Relaxed structures from a DFT study of the reaction O-H* + O-Y(OH)2* → (O)2Y(OH)* + H2O (condensation; following O-H* + YCp3 → O-Y(C5H5)2* + CpH and then O-Y(C5H5)2* + H2O → O-Y(C5H5)(OH)* + CpH and then O-Y(C5H5)(OH)* + H2O → O-Y(OH)2* + CpH; the grafted Y is bonded to one O and two OH of the surface) on hydroxylated α-Al2O3(0001), with 15.3 bridging OH per nm²

They can include metastable forms, forms that only their symmetry keeps from distorting, and reference structures, such as a clean host or a free molecule. Many lattices were held, and may come from another functional. Learned potentials proposed many of the starting structures, and made any amorphous part.

A slab (49 Al, 10 C, 30 H, 84 O and 1 Y atoms), relaxed in r2SCAN+rVV10 with the first 35 atoms held:
174
Lattice="12.5758 0 0 -6.2879 10.891 0 0 0 25" pbc="T T F"
Al 0.001 0 6
Al 8.085 1.556 6
Al 3.594 3.112 6
Al -0.897 4.668 6
Al 7.187 6.224 6
Al 2.696 7.78 6
Al -1.796 9.335 6
O 11.002 0.59 6.137
O 1.299 1.069 6.137
O 3.871 1.453 6.137
O 6.511 2.146 6.137
O 9.383 2.625 6.137
O -0.621 3.009 6.137
O 2.019 3.702 6.137
O 4.892 4.181 6.137
O 7.464 4.565 6.137
O -2.472 5.258 6.137
O 0.401 5.737 6.137
O 2.972 6.121 6.137
O 5.612 6.814 6.137
O -4.091 7.293 6.137
O -1.519 7.677 6.137
O 1.121 8.369 6.137
O 3.994 8.848 6.137
O 6.565 9.233 6.137
O -3.37 9.925 6.137
O -0.498 10.404 6.137
O 2.074 10.788 6.137
Al 5.39 1.038 7.002
Al 0.899 2.594 7.002
Al 8.984 4.149 7.002
Al 4.492 5.705 7.002
Al 0.001 7.261 7.002
Al -4.49 8.817 7.002
Al 3.594 10.373 7.002
Al 2.696 0.519 7.277
Al 10.78 2.076 7.279
Al 6.29 3.631 7.278
Al 1.796 5.187 7.278
Al -2.695 6.74 7.278
Al 5.392 8.298 7.281
Al 0.9 9.856 7.278
O 4.281 0.065 8.279
O 6.79 0.556 8.277
O 9.601 0.93 8.276
O -0.212 1.622 8.278
O 2.297 2.116 8.271
O 5.109 2.485 8.273
O 7.869 3.177 8.276
O 10.38 3.669 8.271
O 0.614 4.048 8.28
O 3.372 4.737 8.28
O 5.886 5.227 8.273
O 8.698 5.599 8.275
O -1.114 6.293 8.278
O 1.4 6.787 8.282
O 4.202 7.153 8.283
O 6.971 7.848 8.275
O -3.091 8.338 8.276
O -0.28 8.712 8.282
O 2.479 9.401 8.284
O 4.993 9.895 8.279
O -4.77 10.268 8.276
Al 8.089 1.556 9.149
Al 3.599 3.107 9.138
Al -1.798 9.335 9.147
Al 0.008 0 9.152
Al -0.91 4.665 9.157
Al 7.184 6.221 9.152
Al 2.695 7.782 9.155
Al 5.394 1.034 9.61
Al 0.894 2.59 9.603
Al 8.975 4.149 9.611
Al 4.491 5.705 9.608
Al -0.006 7.272 9.599
Al -4.49 8.816 9.605
Al 3.604 10.378 9.607
O 3.863 1.667 10.447
O 4.692 4.07 10.448
O 5.797 6.71 10.448
O 8.372 0.122 10.456
O 11.196 0.484 10.465
O 1.122 0.968 10.464
O 6.701 2.027 10.457
O 9.202 2.519 10.457
O -0.613 3.238 10.455
O 2.209 3.583 10.458
O 7.449 4.786 10.456
O -2.284 5.133 10.457
O 0.212 5.657 10.458
O 2.959 6.339 10.492
O 8.29 7.181 10.451
O -1.521 7.9 10.466
O 1.309 8.247 10.493
O 3.82 8.738 10.46
O 6.576 9.465 10.458
O -3.179 9.814 10.458
O -0.671 10.288 10.473
Al 1.76 5.157 11.327
Al 2.704 0.516 11.395
Al 10.786 2.087 11.385
Al 6.284 3.62 11.405
Al -2.726 6.718 11.364
Al 5.423 8.308 11.384
Al 0.928 9.861 11.372
Al -0.01 0.035 11.722
Al 8.07 1.584 11.716
Al 3.587 3.116 11.694
Al -0.869 4.685 11.75
Al 7.142 6.225 11.726
Al 2.742 7.805 11.731
Al -1.817 9.343 11.707
O 5.109 2.653 12.526
O 5.982 5.112 12.548
O 6.947 0.426 12.6
H 4.825 0.612 12.644
O 9.61 1.109 12.566
O -0.408 1.56 12.619
O 2.47 2.018 12.627
H 0.339 2.184 12.643
O 7.66 3.093 12.61
O -2.012 3.558 12.616
O 0.663 4.338 12.612
O 3.185 4.688 12.617
H 3.981 5.266 12.612
O 8.681 5.75 12.551
O -1.392 6.214 12.587
O 4.269 7.325 12.554
O 6.779 7.766 12.615
O -2.967 8.228 12.575
H 7.552 8.358 12.636
O -0.264 8.833 12.615
O 2.292 9.33 12.608
O 5.153 9.789 12.595
O -4.758 10.455 12.57
O -2.198 10.863 12.619
H 8.388 3.736 12.659
H -0.777 6.951 12.652
H 3.034 9.961 12.65
O 1.658 6.745 12.79
H 0.885 7.33 12.887
H 7.349 0.183 13.44
H -1.584 3.254 13.424
H 5.521 9.511 13.438
H 9.761 1.395 13.469
H 2.901 1.779 13.458
H 5.213 2.857 13.472
H 6.063 4.893 13.486
H 8.849 5.959 13.471
H 4.447 7.501 13.479
H -2.695 7.977 13.46
H -0.181 9.276 13.466
H -4.598 10.73 13.474
Y 1.659 5.007 14.37
H -1.624 4.971 14.733
H -0.55 7.407 14.867
H 6.559 3.026 15.121
C 5.578 3.408 15.383
C -0.814 5.26 15.387
C -0.237 6.547 15.444
H 4.332 1.566 15.452
C 4.405 2.645 15.543
C 5.258 4.757 15.633
H 5.953 5.59 15.639
C 3.357 3.513 15.915
C 3.896 4.836 15.974
H 2.404 3.184 16.322
C -0.133 4.439 16.313
H 3.422 5.708 16.417
C 0.79 6.527 16.419
H -0.348 3.397 16.521
H 1.406 7.368 16.714
C 0.849 5.226 16.958
H 1.537 4.886 17.72

A slab (49 Al, 5 C, 26 H, 85 O and 1 Y atoms), relaxed in r2SCAN+rVV10 with the first 35 atoms held:
166
Lattice="12.5758 0 0 -6.2879 10.891 0 0 0 25" pbc="T T F"
Al 0.001 0 6
Al 8.085 1.556 6
Al 3.594 3.112 6
Al -0.897 4.668 6
Al 7.187 6.224 6
Al 2.696 7.78 6
Al -1.796 9.335 6
O 11.002 0.59 6.137
O 1.299 1.069 6.137
O 3.871 1.453 6.137
O 6.511 2.146 6.137
O 9.383 2.625 6.137
O -0.621 3.009 6.137
O 2.019 3.702 6.137
O 4.892 4.181 6.137
O 7.464 4.565 6.137
O -2.472 5.258 6.137
O 0.401 5.737 6.137
O 2.972 6.121 6.137
O 5.612 6.814 6.137
O -4.091 7.293 6.137
O -1.519 7.677 6.137
O 1.121 8.369 6.137
O 3.994 8.848 6.137
O 6.565 9.233 6.137
O -3.37 9.925 6.137
O -0.498 10.404 6.137
O 2.074 10.788 6.137
Al 5.39 1.038 7.002
Al 0.899 2.594 7.002
Al 8.984 4.149 7.002
Al 4.492 5.705 7.002
Al 0.001 7.261 7.002
Al -4.49 8.817 7.002
Al 3.594 10.373 7.002
Al 2.695 0.519 7.278
Al 10.78 2.076 7.279
Al 6.29 3.631 7.278
Al 1.796 5.186 7.278
Al -2.694 6.741 7.278
Al 5.392 8.299 7.28
Al 0.9 9.856 7.278
O 4.281 0.065 8.28
O 6.789 0.557 8.28
O 9.599 0.931 8.277
O -0.214 1.622 8.276
O 2.297 2.115 8.269
O 5.11 2.486 8.275
O 7.867 3.177 8.28
O 10.377 3.67 8.272
O 0.613 4.049 8.276
O 3.379 4.737 8.277
O 5.888 5.227 8.275
O 8.698 5.598 8.276
O -1.115 6.293 8.277
O 1.4 6.786 8.279
O 4.207 7.154 8.282
O 6.97 7.847 8.278
O -3.092 8.338 8.277
O -0.281 8.712 8.282
O 2.479 9.401 8.283
O 4.993 9.895 8.278
O -4.771 10.266 8.274
Al 3.596 3.107 9.135
Al 7.187 6.222 9.15
Al -1.8 9.336 9.15
Al 0.009 0.003 9.152
Al 8.088 1.556 9.152
Al -0.907 4.665 9.156
Al 2.697 7.78 9.151
Al 5.39 1.032 9.612
Al 0.895 2.591 9.607
Al 8.977 4.149 9.611
Al 4.492 5.702 9.604
Al -0.008 7.273 9.597
Al -4.489 8.822 9.607
Al 3.602 10.377 9.606
O -0.622 3.237 10.447
O 2.213 3.601 10.434
O 8.37 0.121 10.46
O 11.191 0.483 10.465
O 1.118 0.963 10.457
O 3.867 1.669 10.45
O 6.695 2.026 10.471
O 9.195 2.519 10.463
O 4.706 4.072 10.46
O 7.453 4.785 10.461
O -2.286 5.137 10.461
O 0.204 5.659 10.454
O 2.966 6.34 10.478
O 5.795 6.702 10.462
O 8.29 7.182 10.452
O -1.522 7.898 10.467
O 1.309 8.247 10.486
O 3.82 8.739 10.459
O 6.574 9.464 10.459
O -3.181 9.817 10.463
O -0.67 10.286 10.472
Al 1.754 5.168 11.331
Al 2.701 0.522 11.425
Al 10.786 2.086 11.384
Al 6.288 3.621 11.402
Al -2.722 6.719 11.368
Al 5.42 8.31 11.381
Al 0.925 9.852 11.373
Al -0.012 0.038 11.72
Al 8.066 1.576 11.722
Al 3.578 3.108 11.684
Al -0.879 4.686 11.747
Al 7.149 6.237 11.72
Al 2.736 7.794 11.721
Al -1.817 9.345 11.707
O 6.951 0.416 12.608
O 9.609 1.109 12.572
O -0.411 1.564 12.612
O 2.443 2.022 12.562
H 0.342 2.185 12.616
O 5.102 2.66 12.56
O 7.661 3.094 12.626
O -2.025 3.559 12.616
H 8.411 3.714 12.65
O 0.644 4.311 12.589
O 3.204 4.687 12.586
O 6.018 5.11 12.604
H 3.981 5.285 12.579
O 8.68 5.75 12.555
O -1.396 6.206 12.615
O 4.267 7.322 12.56
O 6.78 7.772 12.615
O -2.968 8.225 12.573
H 7.547 8.373 12.636
O -0.266 8.821 12.611
O 2.291 9.314 12.611
O 5.152 9.787 12.6
O -4.77 10.455 12.586
O -2.204 10.85 12.626
H 4.8 0.614 12.679
O 1.673 6.691 12.741
H -0.791 6.953 12.681
H 3.035 9.943 12.653
H 0.881 7.237 12.864
H 7.366 0.159 13.437
H -1.59 3.267 13.424
H 6.384 4.817 13.443
H 5.556 9.513 13.429
H 9.768 1.407 13.469
H 2.629 2.06 13.527
H 5.138 2.864 13.498
H 8.881 5.982 13.462
H 4.412 7.599 13.465
H -2.693 7.989 13.462
H -0.178 9.254 13.465
H -4.599 10.784 13.471
Y 1.693 4.817 14.356
O 2.825 3.083 14.973
H -0.338 7.339 14.976
H -1.513 4.948 15.152
C 0.016 6.505 15.568
C -0.608 5.242 15.669
H 2.845 2.692 15.848
C 1.176 6.49 16.38
C 0.166 4.444 16.543
H 1.855 7.32 16.534
H -0.046 3.421 16.827
C 1.264 5.215 16.986
H 2.041 4.887 17.665

A slab (49 Al, 5 C, 26 H, 85 O and 1 Y atoms), relaxed in r2SCAN+rVV10 with the first 35 atoms held:
166
Lattice="12.5758 0 0 -6.2879 10.891 0 0 0 25" pbc="T T F"
Al 0.001 0 6
Al 8.085 1.556 6
Al 3.594 3.112 6
Al -0.897 4.668 6
Al 7.187 6.224 6
Al 2.696 7.78 6
Al -1.796 9.335 6
O 11.002 0.59 6.137
O 1.299 1.069 6.137
O 3.871 1.453 6.137
O 6.511 2.146 6.137
O 9.383 2.625 6.137
O -0.621 3.009 6.137
O 2.019 3.702 6.137
O 4.892 4.181 6.137
O 7.464 4.565 6.137
O -2.472 5.258 6.137
O 0.401 5.737 6.137
O 2.972 6.121 6.137
O 5.612 6.814 6.137
O -4.091 7.293 6.137
O -1.519 7.677 6.137
O 1.121 8.369 6.137
O 3.994 8.848 6.137
O 6.565 9.233 6.137
O -3.37 9.925 6.137
O -0.498 10.404 6.137
O 2.074 10.788 6.137
Al 5.39 1.038 7.002
Al 0.899 2.594 7.002
Al 8.984 4.149 7.002
Al 4.492 5.705 7.002
Al 0.001 7.261 7.002
Al -4.49 8.817 7.002
Al 3.594 10.373 7.002
Al 2.695 0.518 7.278
Al 10.78 2.075 7.278
Al 6.29 3.632 7.279
Al 1.795 5.187 7.277
Al -2.694 6.742 7.278
Al 5.391 8.298 7.281
Al 0.899 9.855 7.278
O 4.277 0.068 8.281
O 6.789 0.561 8.277
O 9.601 0.932 8.277
O -0.212 1.616 8.276
O 2.298 2.112 8.273
O 5.109 2.489 8.278
O 7.869 3.18 8.279
O 10.379 3.671 8.271
O 0.616 4.041 8.274
O 3.377 4.735 8.282
O 5.888 5.227 8.279
O 8.699 5.6 8.277
O -1.117 6.293 8.271
O 1.4 6.786 8.273
O 4.206 7.154 8.283
O 6.971 7.844 8.282
O -3.094 8.339 8.277
O -0.283 8.714 8.278
O 2.48 9.403 8.281
O 4.992 9.892 8.278
O -4.772 10.265 8.277
Al 8.09 1.558 9.15
Al 3.596 3.107 9.142
Al -0.904 4.668 9.148
Al 7.191 6.222 9.152
Al 2.691 7.782 9.15
Al -1.798 9.335 9.152
Al -6.283 10.884 9.15
Al 5.394 1.037 9.608
Al 0.891 2.585 9.601
Al 8.986 4.154 9.611
Al 4.487 5.71 9.607
Al -0.012 7.271 9.6
Al -4.487 8.812 9.612
Al 3.595 10.375 9.608
O -0.628 3.222 10.439
O 0.209 5.637 10.422
O 8.364 0.127 10.457
O 11.192 0.475 10.464
O 1.122 0.963 10.463
O 3.875 1.678 10.463
O 6.695 2.037 10.466
O 9.197 2.52 10.461
O 2.213 3.578 10.452
O 4.701 4.082 10.471
O 7.462 4.791 10.461
O -2.28 5.142 10.462
O 2.958 6.34 10.474
O 5.794 6.703 10.468
O 8.303 7.184 10.471
O -1.524 7.903 10.459
O 1.305 8.26 10.466
O 3.811 8.738 10.463
O 6.57 9.457 10.462
O -3.181 9.812 10.467
O -0.679 10.298 10.463
Al 1.747 5.161 11.318
Al 2.706 0.513 11.384
Al 10.783 2.072 11.386
Al 6.294 3.633 11.385
Al -2.679 6.722 11.409
Al 5.399 8.302 11.388
Al 0.91 9.865 11.381
Al -0.012 0.027 11.719
Al 8.069 1.584 11.718
Al 3.577 3.131 11.705
Al -0.877 4.655 11.725
Al 7.164 6.248 11.718
Al 2.689 7.803 11.72
Al -1.803 9.337 11.717
O -1.29 6.203 12.548
O 6.94 0.452 12.602
H 4.846 0.583 12.639
O 9.605 1.097 12.564
O -0.413 1.549 12.617
O 2.475 2.01 12.63
H 0.314 2.199 12.639
O 5.11 2.678 12.571
O 7.663 3.104 12.623
O -2.037 3.542 12.6
O 0.649 4.267 12.569
O 3.162 4.698 12.608
O 6.036 5.115 12.609
H 3.927 5.31 12.619
O 8.688 5.768 12.586
H 0.644 7.094 12.63
O 4.215 7.314 12.569
O 6.763 7.769 12.625
O -2.934 8.219 12.615
H 7.519 8.383 12.648
O -0.248 8.881 12.571
O 2.284 9.331 12.613
O 5.149 9.781 12.603
H 3.035 9.95 12.641
O -4.759 10.446 12.569
O -2.205 10.868 12.621
H 8.418 3.719 12.652
O 1.547 6.708 12.662
H 7.333 0.174 13.435
H 2.924 1.683 13.417
H -1.65 3.296 13.445
H 6.455 4.82 13.423
H 5.537 9.499 13.436
H 9.776 1.372 13.466
H 5.289 2.938 13.476
H 8.812 6.054 13.492
H -1.191 6.171 13.53
H 4.357 7.575 13.48
H -2.555 7.993 13.469
H -0.116 9.169 13.476
H -4.607 10.723 13.473
Y 1.521 5.065 14.33
O -0.379 5.861 14.973
H 4.733 5.389 15.134
H 3.813 2.862 15.28
C 3.369 3.733 15.748
C 3.863 5.057 15.688
H -0.68 6.084 15.854
C 3.012 5.874 16.468
C 2.212 3.733 16.563
H 3.127 6.938 16.634
H 1.616 2.867 16.825
C 1.995 5.057 17.008
H 1.191 5.384 17.654

A slab (49 Al, 5 C, 26 H, 85 O and 1 Y atoms), relaxed in r2SCAN+rVV10 with the first 35 atoms held:
166
Lattice="12.5758 0 0 -6.2879 10.891 0 0 0 25" pbc="T T F"
Al 0.001 0 6
Al 8.085 1.556 6
Al 3.594 3.112 6
Al -0.897 4.668 6
Al 7.187 6.224 6
Al 2.696 7.78 6
Al -1.796 9.335 6
O 11.002 0.59 6.137
O 1.299 1.069 6.137
O 3.871 1.453 6.137
O 6.511 2.146 6.137
O 9.383 2.625 6.137
O -0.621 3.009 6.137
O 2.019 3.702 6.137
O 4.892 4.181 6.137
O 7.464 4.565 6.137
O -2.472 5.258 6.137
O 0.401 5.737 6.137
O 2.972 6.121 6.137
O 5.612 6.814 6.137
O -4.091 7.293 6.137
O -1.519 7.677 6.137
O 1.121 8.369 6.137
O 3.994 8.848 6.137
O 6.565 9.233 6.137
O -3.37 9.925 6.137
O -0.498 10.404 6.137
O 2.074 10.788 6.137
Al 5.39 1.038 7.002
Al 0.899 2.594 7.002
Al 8.984 4.149 7.002
Al 4.492 5.705 7.002
Al 0.001 7.261 7.002
Al -4.49 8.817 7.002
Al 3.594 10.373 7.002
Al 2.694 0.518 7.277
Al 10.78 2.076 7.28
Al 6.291 3.632 7.278
Al 1.795 5.188 7.277
Al -2.695 6.741 7.278
Al 5.391 8.299 7.282
Al 0.901 9.855 7.278
O 4.28 0.066 8.281
O 6.79 0.558 8.28
O 9.603 0.933 8.276
O -0.211 1.62 8.28
O 2.3 2.111 8.269
O 5.11 2.484 8.275
O 7.869 3.177 8.279
O 10.38 3.67 8.274
O 0.615 4.047 8.28
O 3.376 4.735 8.277
O 5.886 5.226 8.274
O 8.698 5.599 8.277
O -1.117 6.294 8.276
O 1.397 6.789 8.275
O 4.204 7.154 8.28
O 6.971 7.848 8.276
O -3.093 8.337 8.276
O -0.284 8.714 8.281
O 2.48 9.403 8.283
O 4.993 9.895 8.28
O -4.772 10.267 8.278
Al 8.095 1.558 9.15
Al 3.598 3.108 9.132
Al 7.182 6.223 9.148
Al -1.802 9.333 9.145
Al -0.908 4.668 9.163
Al 2.694 7.781 9.155
Al -6.282 10.887 9.158
Al 5.398 1.033 9.606
Al 0.89 2.587 9.601
Al 8.981 4.153 9.613
Al 4.49 5.711 9.609
Al -0.007 7.275 9.593
Al -4.499 8.815 9.608
Al 3.608 10.375 9.612
O 2.215 3.572 10.444
O 0.203 5.66 10.444
O 8.373 0.131 10.453
O 11.196 0.488 10.469
O 1.124 0.967 10.465
O 3.875 1.665 10.459
O 6.698 2.03 10.466
O 9.2 2.525 10.466
O -0.613 3.238 10.457
O 4.703 4.066 10.452
O 7.452 4.787 10.459
O -2.281 5.134 10.467
O 2.947 6.336 10.463
O 5.799 6.711 10.45
O 8.295 7.18 10.451
O -1.521 7.896 10.47
O 1.305 8.258 10.476
O 3.818 8.736 10.463
O 6.571 9.463 10.467
O -3.179 9.811 10.458
O -0.675 10.289 10.474
Al 1.757 5.16 11.303
Al 2.701 0.509 11.381
Al 10.791 2.092 11.394
Al 6.292 3.629 11.391
Al -2.72 6.708 11.371
Al 5.408 8.302 11.428
Al 0.929 9.865 11.358
Al -0.012 0.032 11.732
Al 8.07 1.588 11.719
Al 3.583 3.111 11.684
Al 7.147 6.243 11.714
Al 2.741 7.81 11.732
Al -1.817 9.334 11.704
Al -0.844 4.685 11.767
O 6.94 0.43 12.601
H 4.856 0.577 12.628
O 9.606 1.121 12.574
O -0.403 1.562 12.624
O 2.49 2.008 12.645
O 5.11 2.663 12.563
O 7.646 3.1 12.623
O -2 3.564 12.626
O 0.699 4.352 12.591
O 3.2 4.685 12.56
O 5.979 5.129 12.556
H 4.008 5.24 12.586
O 8.674 5.744 12.552
O -1.397 6.2 12.629
O 4.245 7.364 12.559
O 6.787 7.767 12.619
O -2.965 8.222 12.577
H 7.55 8.37 12.636
O -0.267 8.824 12.611
O 2.275 9.345 12.593
O 5.142 9.803 12.592
H 3.034 9.954 12.645
O -4.75 10.455 12.567
O -2.192 10.859 12.623
H 0.33 2.204 12.658
H 8.378 3.741 12.669
O 1.602 6.772 12.726
H -0.796 6.947 12.715
H 0.827 7.364 12.752
H 7.37 0.153 13.416
H 2.969 1.649 13.4
H -1.583 3.278 13.445
H 9.763 1.405 13.476
H 5.31 2.9 13.469
H 6.14 4.987 13.492
H 8.853 5.969 13.466
H 4.296 7.042 13.482
H -2.685 7.974 13.461
H -0.163 9.244 13.47
H 5.399 9.482 13.46
H -4.612 10.717 13.478
Y 1.795 5.111 14.34
O 3.747 5.931 14.877
H -1.434 5.068 14.961
H -0.177 2.747 15.499
C -0.569 4.941 15.599
H 3.982 6.245 15.752
C 0.099 3.727 15.872
C 0.13 5.981 16.257
H -0.146 7.029 16.264
C 1.209 4.016 16.707
C 1.222 5.408 16.95
H 1.906 3.293 17.115
H 1.94 5.941 17.56

A slab (49 Al, 5 C, 26 H, 85 O and 1 Y atoms), relaxed in r2SCAN+rVV10 with the first 35 atoms held:
166
Lattice="12.5758 0 0 -6.2879 10.891 0 0 0 25" pbc="T T F"
Al 0.001 0 6
Al 8.085 1.556 6
Al 3.594 3.112 6
Al -0.897 4.668 6
Al 7.187 6.224 6
Al 2.696 7.78 6
Al -1.796 9.335 6
O 11.002 0.59 6.137
O 1.299 1.069 6.137
O 3.871 1.453 6.137
O 6.511 2.146 6.137
O 9.383 2.625 6.137
O -0.621 3.009 6.137
O 2.019 3.702 6.137
O 4.892 4.181 6.137
O 7.464 4.565 6.137
O -2.472 5.258 6.137
O 0.401 5.737 6.137
O 2.972 6.121 6.137
O 5.612 6.814 6.137
O -4.091 7.293 6.137
O -1.519 7.677 6.137
O 1.121 8.369 6.137
O 3.994 8.848 6.137
O 6.565 9.233 6.137
O -3.37 9.925 6.137
O -0.498 10.404 6.137
O 2.074 10.788 6.137
Al 5.39 1.038 7.002
Al 0.899 2.594 7.002
Al 8.984 4.149 7.002
Al 4.492 5.705 7.002
Al 0.001 7.261 7.002
Al -4.49 8.817 7.002
Al 3.594 10.373 7.002
Al 2.695 0.519 7.278
Al 10.78 2.076 7.279
Al 6.29 3.631 7.278
Al 1.796 5.186 7.278
Al -2.694 6.741 7.278
Al 5.392 8.299 7.28
Al 0.9 9.856 7.278
O 4.281 0.065 8.279
O 6.789 0.557 8.28
O 9.6 0.931 8.277
O -0.213 1.622 8.276
O 2.297 2.115 8.269
O 5.11 2.486 8.275
O 7.867 3.177 8.28
O 10.378 3.67 8.273
O 0.613 4.049 8.276
O 3.379 4.737 8.277
O 5.888 5.227 8.275
O 8.698 5.598 8.276
O -1.115 6.292 8.277
O 1.4 6.786 8.279
O 4.207 7.154 8.282
O 6.97 7.847 8.278
O -3.092 8.337 8.277
O -0.281 8.712 8.282
O 2.479 9.401 8.283
O 4.994 9.895 8.278
O -4.771 10.266 8.274
Al 3.596 3.107 9.135
Al -1.8 9.336 9.15
Al 0.01 0.003 9.152
Al 8.088 1.556 9.151
Al -0.907 4.665 9.157
Al 7.187 6.222 9.15
Al 2.697 7.78 9.151
Al 5.39 1.033 9.612
Al 0.895 2.591 9.607
Al 8.977 4.149 9.611
Al 4.492 5.702 9.604
Al -0.008 7.272 9.597
Al -4.488 8.821 9.607
Al 3.603 10.378 9.606
O 3.867 1.669 10.45
O -0.621 3.237 10.449
O 2.213 3.601 10.434
O 8.369 0.121 10.458
O 11.192 0.483 10.464
O 1.118 0.964 10.458
O 6.695 2.026 10.471
O 9.195 2.519 10.463
O 4.706 4.072 10.459
O 7.453 4.785 10.461
O -2.286 5.136 10.462
O 0.204 5.659 10.456
O 2.966 6.341 10.477
O 5.795 6.702 10.462
O 8.29 7.182 10.452
O -1.522 7.898 10.468
O 1.309 8.247 10.486
O 3.82 8.74 10.459
O 6.575 9.464 10.46
O -3.181 9.817 10.462
O -0.671 10.286 10.471
Al 1.754 5.168 11.331
Al 2.701 0.522 11.425
Al 10.785 2.086 11.384
Al 6.288 3.621 11.403
Al -2.722 6.719 11.369
Al 5.42 8.31 11.381
Al 0.925 9.853 11.372
Al -0.011 0.038 11.721
Al 8.066 1.576 11.721
Al 3.578 3.108 11.684
Al 7.149 6.237 11.72
Al 2.737 7.795 11.72
Al -1.817 9.345 11.707
Al -0.878 4.686 11.75
O 6.95 0.416 12.607
O 9.609 1.105 12.567
O -0.412 1.564 12.614
O 2.443 2.023 12.563
H 0.34 2.185 12.62
O 5.102 2.661 12.56
O 7.661 3.093 12.626
O -2.026 3.559 12.615
O 0.646 4.315 12.595
O 3.206 4.69 12.583
O 6.018 5.109 12.603
H 3.984 5.287 12.574
O 8.68 5.75 12.555
O -1.397 6.205 12.619
O 4.267 7.322 12.559
O 6.78 7.771 12.615
O -2.969 8.225 12.572
H 7.547 8.372 12.636
O -0.266 8.822 12.611
O 2.291 9.316 12.611
O 5.153 9.787 12.601
H 3.034 9.945 12.65
O -4.769 10.456 12.587
O -2.204 10.85 12.625
H 4.801 0.614 12.678
H 8.412 3.713 12.651
O 1.673 6.694 12.741
H -0.792 6.952 12.687
H 0.882 7.241 12.863
H 7.362 0.159 13.437
H -1.597 3.266 13.427
H 6.381 4.817 13.444
H 5.557 9.511 13.429
H 9.772 1.385 13.469
H 2.635 2.059 13.527
H 5.136 2.865 13.498
H 8.879 5.98 13.463
H 4.411 7.598 13.465
H -2.695 7.991 13.462
H -0.18 9.259 13.464
H -4.6 10.787 13.471
Y 1.706 4.829 14.357
O 2.845 3.097 14.972
H -0.26 7.401 15.018
H -1.485 5.031 15.156
C 0.077 6.549 15.594
C -0.576 5.3 15.679
H 2.863 2.713 15.85
C 1.236 6.496 16.405
C 0.18 4.472 16.541
H 1.936 7.308 16.568
H -0.054 3.449 16.81
C 1.297 5.212 16.992
H 2.063 4.857 17.67
